Simulation summary

Crystal  Symmetry  Functional  CIELAB lightness  a*  Colour coordinate b*  C*
Mg2HfPd3  Cmmm  r²SCAN  76  4  12  12